SCAN+rVV10 predicts that a neutral hafnium interstitial in CGaHf3 (space group Cmcm, #63) (supercell of 30 atoms) has a density of states within about 0.4 eV of the Fermi energy of 0.496 states/eV per atom.

rev-vdW-DF2 predicts that C7Mo5W2 (space group P-6m2, #187) has a density of states within about 0.4 eV of the Fermi energy of 0.216 states/eV per atom.

r2SCAN gives CSi2Ti6 (space group P-62m, #189) a density of states within about 0.4 eV of the Fermi energy of 0.469 states/eV per atom and an excess enthalpy over a mechanical mixture of P-62m Ti2Si and P-62m Ti2C of -75.14 meV per atom.

HSE06 gives a neutral copper antisite on the platinum site (next to 10 Cu and 2 Pt) in Cu5Pt3 (space group Cmmm, #65) (supercell of 32 atoms) a density of states within about 0.4 eV of the Fermi energy of 0.339 states/eV per atom.